Pb₂ZrSnO₆ (space group R3m, No. 160), +1.6% equibiaxial strain in (0001) by GLLB-SC => calculated minimum direct energy gap 5.120 eV
ordered Cd₀.₅Zn₀.₅Te (space group P3m1, No. 156), -0.75% equibiaxial strain in (0001) by PBE => calculated minimum direct energy gap 0.621 eV